Calculated properties

r²SCAN run on Ag2CdSiS4 (space group I-42m), (001) surface finished: IP = 5.24 eV
r²SCAN run on monoclinic SrZnF4 (space group C2/c), (111) slab finished: IP = 7.81 eV